First-principles data

clean GaN(10-10) surface, C atom (bonded to H, 2 C and Mg; one of 4 alike) of intact adsorbed MgCp2, at a coverage of 1.01/nm² / r2SCAN ΔSCF on r2SCAN+rVV10 geometries (remark: not checked against measurements; partly dissociated, with a bond stretched by over 18%) / ΔEB(C 1s) relative to C bound to H, 2 C and Mg in the free Mg(C5H5)2 molecule -0.25 eV / initial-state component of the C 1s core-level binding energy shift, referenced to C bonded to H, 2 C and Mg in isolated gas-phase MgCp2 1.29 eV / screening contribution to the C 1s CLS with respect to C bonded to H, 2 C and Mg in MgCp2(g) -1.54 eV
aqueous-phase silicon–nitrogen bond scission by two HF in silicon nitride modeled as the Si(NHSiH3)(NH2)2-NHSiH3 cluster, extra explicit H2O: 3, etchant: 1 mol/L, preassociated, mechanism: associative / ωB97M-V/SMD//B3LYP-D4 (remark: this method missed its lab check) / electronic energy of the exit-channel complex relative to the separated-reactant asymptote -211.1 kJ/mol